## BrO2PbSb (P21/m, monoclinic)
DFT-HSE06 results
mean nearest-neighbour (NN) distance of bromine for a coordination number of 10: 3.518 Å